Computed values

We ran DFT (r2SCAN) on trigonal CoCu₃C₆N₆ (space group P3̄1m, No. 162) (constrained to the CoAg₃C₆N₆ lattice) (remark: doubtful) and found that its m_e* is 2.55 m_e.
When rhombohedral RbNa₂Li₃P₂ (space group R3̄m, No. 166) is calculated with hybrid DFT (HSE06), the m_e* is 0.20 m_e.
When tetragonal LiAg₂NbSe₄ (space group P4̄2m, No. 111) is calculated with MS-B86bl, the m_e* is 1.28 m_e.
When Ra2SH2 (space group I4/mmm) is calculated with DFT (r2SCAN), the m_e* is 0.38 m_e.